r²SCAN+rVV10 run on Hf3NbSe8 in R-3m finished: magnitude of the Nb quadrupole coupling constant = 27.3 MHz, Nb NQR frequency ν_NQR (highest line) = 4.54 MHz